Simulation summary

Crystal, Case, Theory, "Bader charge on the adsorbate (net, positive for electron loss) [e]", Vacuum level shift upon adsorption [eV]
CF4 adsorbed on a bare GaAs(110) slab, "molecular adsorption, coverage 0.74 nm⁻²", r2SCAN+rVV10, -0.04, -0.10